Formula, Space group, System, Functional, Remark, Formation energy [eV atom⁻¹]
ordered Mg0.2Cd0.8Te, R3m, -, GGA-PBEsol, -, -0.47
Fe2Pd6Au, Fmmm, spins ferromagnetic, r²SCAN, doubtful: it includes the strain energy of another functional's geometry, -0.12